r2SCAN+rVV10 gives the reaction HfCp(NMe2)3 → C11H22HfN3* + H* (by C-H scission; HfCp(NMe2)3 = (cyclopentadienyl)tris(dimethylamido)hafnium) at a full inhibitor layer of iodoethane (bound by EtI → C2H4* + I* + ½ H2; 2.7 per nm²), less one molecule per cell, on W(110) (clean surface) (supercell area of 1.48 nm²) (remark: an unconfirmed saddle; the inhibitors move aside, over an unknown barrier; the reference layer relaxed to a lower form) a QTAIM charge of the reacting W atom at the transition state of 0.26 e, a QTAIM charge of the reacting C atom at the transition state of -0.43 e and a QTAIM charge of the reacting H atom at the transition state of -0.10 e.